At the PBEsol level, Pb-site Mn in titanium lead oxide (Ti6Pb2O) (space group P-3m1) (1 in 6) shows an energy of substitution of 1.1 eV.
According to r2SCAN, Ga substituting for Hg (site 1 of 2) in MgCd3Hg2S6 (space group Cm) (1 in 6) has an energy of substitution of -0.5 eV.
At the HSE06 level, Bi-site Pb in sodium bismuth zirconium oxide (NaBiZr2O6) (space group R3) (1 in 4) shows an energy of substitution of 1.4 eV.
At the HSE06 level, Ge-site Si (3-fold site) in cobalt hafnium germanide (Co2Hf3Ge4) (space group C2/m) (1 in 16) (remark: doubtful: the cells may be in different spin or electronic states, so their differences needn't come from the stated change) shows an energy of substitution of -3.6 eV.
At the MACE-MPA-0 (machine-learned potential) level, As-site Sn in CsCl-type UAs (1 in 16) shows an energy of substitution of 1.9 eV.
At the r2SCAN level, Hg-site In in KHgC2N2I (space group Cmcm) (1 in 6) shows an energy of substitution of 0.8 eV.
According to MACE-MPA-0 (machine-learned potential), N-site S (next to 3 Al and 3 Y) in yttrium scandium aluminum nitride (Y3Sc2Al2N7) (space group C2/m) (1 in 21) has an energy of substitution of 0.1 eV.
At the r2SCAN level, Rh-site Ru (next to 8 Mg and 4 Rh) in Mg2WRh3 intermetallic (space group P4/mmm) (1 in 12) shows an energy of substitution of 1.5 eV.
At the rVV10 level, Sb-site Pb (3-fold site) in InSb2Se3 (space group P-3m1) (1 in 12) shows an energy of substitution of 0.4 eV.
At the PBEsol level, F-site O (site 3 of 6) in a sheet of niobium silver fluoride (Nb2AgF12) (1 in 24) shows an energy of substitution of 2.7 eV.
According to HSE06, Zn substituting for Co (site 4 of 4) in Co8Ge5Si3 (space group R3) (1 in 16) has an energy of substitution of 1.5 eV.
According to r2SCAN, In-site Sn in D022 Pd3In (1 in 8) has an energy of substitution of 0.0 eV.